r2SCAN+rVV10 gives a top Hf atom (originally bonded to 6 F) carrying 2 Me2amd (the surface has 2 F fewer; Me2amd = N,N'-dimethylacetamidinate) on amorphous HfF4 (1.39 nm² cell) (remark: a state may be metastable; one site of one small amorphous model) a Bader charge q of the hafnium atom of 2.71 e, a Q_Bader(ligands, total) of -0.96 e, a distance the Hf atom is displaced outwards of 0.36 angstrom, a length of the shortest bond between Hf and a surface atom of 2.10 angstrom and a remaining back-bond count of the Hf atom to the surface of 4.